First-principles data

Task: estimate the scalar-relativistic r2SCAN result for the Tc + Cd system (two neutral atoms in free space) (energetically most favorable electronic state identified).
Answer: highest occupied orbital energy (0.8 Å apart) -4.23 eV, highest occupied orbital energy (0.9 Å apart) -4.38 eV, highest occupied orbital energy (1 Å apart) -4.55 eV, highest occupied orbital energy (1.1 Å apart) -4.61 eV, highest occupied orbital energy (1.2 Å apart) -4.44 eV and highest occupied orbital energy (1.3 Å apart) -4.23 eV

Q: What does B3LYP-D4/C-PCM with no outer waters give for Co(OH)3(H2O)⁻ (aq) (distorted tetrahedral, quartet)?
A: The O-H bond length of the most positive H is 0.971 Å, the zero-point energy is 156.5 kJ/mol and the coordination number of Co is 4.

Task: estimate the transition-state theory on rev-vdW-DF2//r2SCAN+rVV10 result for RuO4 adsorbed on a full inhibitor layer of 1,2,4-triazole (bound by triazole + OH* → C2H2N3* + H2O; 3.4 per nm²), less one molecule per cell, on amorphous SiO2 with 4.1 OH/nm² (surface cell area 1.45 nm², p = 10 Pa) (remark: not checked against measurements; one patch of a glass that a learned potential made; the slab has a lower form; with estimated vibrations).
Answer: log10 of the equilibrium fractional coverage by the intact molecule, ignoring reactions (250 °C) -8.4

Task: estimate the transition-state theory on HSE06-D3(BJ)//r2SCAN+rVV10 result for the reaction SiMe2(NMe2)2 → SiMe2(NMe2)* + NMe2* (SiMe2(NMe2)2 = bis(dimethylamino)dimethylsilane) on m-ZrO2(-111) hydroxylated with 4.5 bridging OH nm⁻² (surface cell area 1.33 nm², p = 10 Pa) (remark: r2SCAN+rVV10 missed its lab check on sticking probabilities; a lower path may exist; includes a rearrangement of the surface; the product can fall back, so it assumes a further step that takes 1 s; with estimated vibrations).
Answer: log10 of the net rate per site in s⁻¹, ignoring competing reactions (150 °C) -7.2, log10 of the net rate per site in s⁻¹, ignoring competing reactions (250 °C) -4.4, log10 of the net rate per site in s⁻¹, ignoring competing reactions (350 °C) -5.6 and log10 of the net rate per site in s⁻¹, ignoring competing reactions (450 °C) -7.0

Task: estimate the r²SCAN result for wurtzite AlN with Dy on 16.7% of the cation sites (stress-free, one quasi-random Al40Dy8N48 cell, uniform polarization reversal through the layered hexagonal structure) (remark: not checked against measurements).
Answer: switching barrier 259.4 meV per formula unit, energy of the reversed state relative to the start, with the dopants left in place 5.6 meV per formula unit and spontaneous polarization (half the charge switched along c) 120.8 μC/cm²

Q: What does binary-encounter-Bethe (BEB) theory on Hartree-Fock orbitals with an ωB97M-V threshold give for gaseous SnH3(tBu) (name: (tert-butyl)trihydridotin) (remark: not checked against measurements)?
A: The total electron-impact ionization cross section at 10 eV is 0.151 Å², the total electron-impact ionization cross section at 12 eV is 0.548 Å², the total electron-impact ionization cross section at 15 eV is 2.19 Å², the total electron-impact ionization cross section at 20 eV is 5.89 Å², the total electron-impact ionization cross section at 30 eV is 11.2 Å² and the total electron-impact ionization cross section at 50 eV is 15.1 Å².

Q: What does r2SCAN+rVV10 give for a C atom (bonded to H, 2 C and Fe; one of 10 alike) of gaseous bis(cyclopentadienyl)iron (FeCp2) (isolated molecular species)?
A: The bond length C-H is 1.08 Å, the bond length C-C is 1.43 Å and the bond length C-Fe is 2.03 Å.

Q: What does PBE0-D3(BJ)//ωB97X-D3(BJ) give for the gas-phase dissociative electron attachment e⁻ + CH2(SiMe3)2 → (CH3)2SiCH2Si(CH3)3⁻ + CH3 (parent molecule: bis(trimethylsilyl)methane) (remark: not checked against measurements)?
A: The thermochemical threshold energy at 0 K is 2.89 eV.

Task: estimate the r2SCAN+rVV10 result for the reaction [C4H9S]* + Hf(OtBu)4 → OtBu* + [C4H9S]Hf(OtBu)3* (Hf(OtBu)4 = tetrakis(tert-butoxo)hafnium) at a full inhibitor layer of butanethiol (bound by BuSH → C4H9S* + ½ H2; 6.1 per nm²), less one molecule per cell, on bare Cu(111) (1.48 nm² cell) (remark: a surface atom is drawn up, over an unknown barrier; an inhibitor lifts off the surface, over an unknown barrier; an unconfirmed saddle).
Answer: Bader charge of the reacting Cu atom at the transition state 0.48 e, Bader charge of the reacting S atom at the transition state -0.52 e, Bader charge of the reacting Hf atom at the transition state 2.51 e and Bader charge of the reacting O atom at the transition state -1.16 e

Task: estimate the r²SCAN result for an O atom (bonded to 4 In; 2.44 Å from the defect) at an O vacancy holding two H (charge +2; as one H on metal and a hydroxyl; the missing O was bonded to 3 In; nearest metals In at 2.1 Å, In at 2.5 Å, Zn at 2.8 Å, In at 2.9 Å and Zn at 3.4 Å) in amorphous multicomponent oxide with In, Ga and Zn cations in a mole ratio of 4:2:3 (remark: not checked against measurements; a learned potential made the glass; without the cell's charged background, about 0.2 eV higher per unit of positive charge; with the core hole its sign may differ).
Answer: initial-state O 1s binding-energy shift (relative to its element's mean in the defect-free film) -0.02 eV and initial-state O 1s binding-energy shift (relative to the same atom without the defect) 0.70 eV

Task: estimate the r²SCAN result for substitutional Y (Y_{Ge}) in diamond-cubic germanium in Fd-3m, No. 227 (at the measured lattice, charge +1, atom: Y with 10 Ge at 2.69 to 3.65 Å, part of the defect).
Answer: Bader charge of Y (ground state) 1.60 e

Task: estimate the r²SCAN result for LaGaBi2 in P6/mmm, No. 191 (r2SCAN lattice parameters and atomic positions) (remark: without dispersion, so weakly bound layers or chains may lie too far apart).
Answer: mean Fermi velocity 7.52 ×10⁵ m/s

Task: estimate the LAK with a full core hole on r2SCAN geometries result for an O atom (neighbours Ga at 1.85 Å (which has 3 O), Zn at 1.99 Å (4 O), In at 2.17 Å (5 O); 2.41 Å from the defect) at an O vacancy (charge 0; the missing O was bonded to 1 In, 2 Ga and 1 Zn; nearest metals Ga at 1.7 Å, Ga at 1.7 Å, Zn at 1.8 Å, In at 2.7 Å and Ga at 3.2 Å) in amorphous In-Ga-Zn oxide (In:Ga:Zn = 1:3:6) (1 eV broadening, energy scale calibrated to ZnO's measured peak) (remark: such values missed their lab check; a learned potential made the glass).
Answer: onset of the O K-edge absorption (where the cross-section reaches 0.25 Mb) 531.32 eV, centroid of the O K-edge absorption (over 528 to 548 eV) 538.48 eV, peak energy of the O K-edge absorption (1st of 3 peaks) 532.2 eV, peak energy of the O K-edge absorption (2nd of 3 peaks) 534.1 eV and peak energy of the O K-edge absorption (3rd of 3 peaks) 541.0 eV

Task: estimate the r2SCAN + Boltzmann transport with a constant mean free path result for YPdGe in Imm2, No. 44 (r²SCAN geometry, a < c < b setting) (remark: this method missed its lab check; so anisotropic that a polycrystal's value can lie far from the mean).
Answer: apparent carrier density from the size of the mean Hall coefficient at 295 K 1.26 ×10²² cm⁻³ and Hall mobility at 295 K per nm of mean free path 1.89 cm²/(V s)

Task: estimate the r2SCAN-D4//ωB97X-D3(BJ) result for gaseous Ir(CO)(N2) (name: carbonyl(dinitrogen)iridium) (remark: not checked against measurements).
Answer: vertical ionization energy 8.49 eV and adiabatic ionization energy 8.52 eV

Task: estimate the r2SCAN+rVV10 result for Hf(OEt)4 adsorbed on Ru(0001), with a full layer of H in fcc hollows (molecular adsorption, coverage 0.63 nm⁻²) (remark: at best metastable, as a reacted form is lower in r2SCAN+rVV10).
Answer: shortest nonbonded distance from adsorbate Hf to surface H 2.96 Å and largest change in Hf-O bond length on adsorption 0.026 Å